PET-OMat-S (machine-learned potential) run on Si3 Ta1 Ti1 V1 (#44) (remark: without LO-TO splitting) finished: highest zone-center phonon = 393 cm-1
LDA run on Be1 Cd2 S2 Se1 (#44) finished: electron effective mass = 0.15 m_e